Calculated properties

With r²SCAN on r²SCAN+rVV10 geometries, we obtain for a V atom (in ClOV; bonded to O and Cl, and to 2 O of the surface) of the adsorbed product of the step O-H* + O-VOCl2* → (O)2VOCl* + HCl (earlier: VOCl3 binds at O-H and loses Cl as HCl) on non-crystalline SiO$_{2}$ carrying 4.1 OH per nm² of surface (coverage 0.69 per nm²) (remark: one small patch, and a learned potential made the glass; the surface is metastable, as it has a lower form; the product may have lower forms; less sure, as electrons probably drifted into a level that the hole pulls down) a Bader charge of V (with the core hole, counting its charge) of 1.85 e and an adsorbate's gain of Bader electrons with the core hole (which overstates the charge transfer) of 0.69.